First-principles data

According to rev-vdW-DF2, the elementary step SiCl2N(C(CH3)(NCH3))(CH3)* → Cl* + SiClN(C(CH3)(NCH3))(CH3)* on Ni/Si-terminated NiSi(010), axis setting b < a < c has a stretched Si-Cl bond length in the TS geometry (bond breaking) of 2.77 Å, a ν‡ (magnitude of the imaginary frequency, fixed slab) of 42 cm⁻¹, a net adsorbate charge at the transition state from Bader analysis of -1.73 e and a ΔE_ZPE‡ for the forward reaction of -0.02 eV.